## Sc₅CoIn₂ in Pbam, No. 55
r²SCAN results
formation energy: -0.37 eV/atom

## Sc2GaBi in Cmcm
r²SCAN results
formation energy: -0.71 eV/atom